Simulation summary

ordered Cs$_{0.5}$K$_{0.5}$MgSb$_{0.25}$As$_{0.75}$ [I4mm], +0.75% equibiaxial strain in (001) by HSE06 hybrid DFT → computed E$_{g}$ (direct) 1.668 eV, strain-induced change in total energy 0.562 meV per atom, mean in-plane normal stress in the tension-positive convention 0.383 GPa
Mn$_{2}$CoSn [F-43m] by PET-OMat-S (machine-learned potential) (remark: without LO-TO splitting) → ω$_{max}$(Γ) 236 cm-1
V6Mo3ZnW2 [Immm] by DFT (PBEsol) (remark: without LO-TO splitting) → ω$_{max}$(Γ) 310 cm-1
NbTa2C3 [C2/m] by r2SCAN+SOC → electronic DOS in a window of about ±0.4 eV centered on the Fermi energy 0.318 states/eV per atom
La$_{3}$AsS$_{2}$ [Immm] by SevenNet-0 (machine-learned potential) → modulus of rigidity (Hill average) 27.95 GPa, modulus of elasticity (Hill average) 74.73 GPa, Poisson's ratio (Hill) 0.337, longitudinal wave velocity of the polycrystalline aggregate 4.437 km/s, v$_{t}$ (polycrystal) 2.201 km/s, elastic Debye temperature θ$_{D}$ 246.2 K
SrLaAg$_{2}$Ga$_{2}$ [P-3m1], uniaxial strain ∥ [11-20]: +2.4% by HSE12 → volume 25.7 Å³/atom
WMo$_{2}$Mn [F-43m] by RPA@PBEsol (remark: doubtful: it includes the strain energy of another functional's geometry) → enthalpy of formation 0.11 eV atom⁻¹
Mg3SSeTe [Cm, monoclinic] by B1WC → computed bandgap energy 2.80 eV
ordered Cs$_{0.5}$Rb$_{0.5}$NaS [P4mm] by WC → volume 28.6 Å³/atom
HfAu$_{4}$ [I4/m] by HISS → computed bandgap energy 0.00 eV
SrZrPd$_{2}$ [P4/mmm], -1.5% equibiaxial strain in (001) by rMS-RPBEl → electronic DOS in a window of about ±0.2 eV centered on the Fermi energy 0.646 states/eV per atom, average Fermi velocity 4.203 10⁵ m/s, strain-induced change in total energy 4.611 meV per atom, mean in-plane normal stress in the tension-positive convention -2.090 GPa
L21 Co$_{2}$MnGa, uniaxial strain ∥ [111]: +3% by DFT-LDA → electronic DOS in a window of about ±0.2 eV centered on the Fermi energy 0.539 states/eV per atom, average Fermi velocity 1.816 10⁵ m/s, spin polarization near E$_{F}$ 83.67 %, largest local spin magnetic moment μ$_{spin}$ 2.530 μB, strain-induced change in total energy 10.93 meV per atom, σ (uniaxial, tension positive) 10.55 GPa [measured: unstrained Co2MnGa (L21, Fm-3m): ordered moment 3 μB (for Mn)]